Simulation summary

Formula	System	Method	Maximum slab-atom displacement d_max as the SiO clears the surface [Å]
Si0.5Ge0.5(100)-(2×1) with one H per dimer atom plus 13.1 additional O per nm²	recoil ejection of SiO from the surface, SiO with its shared ligands kicked outward normal to the surface, its Si bonded to 3 surface O atoms and its O atoms making 1 bonds to surface Si, Si 4.83 Å under the uppermost atom, 1.22 nm², 0 K, one run at 22.4 eV recoil	r²SCAN molecular dynamics	5.26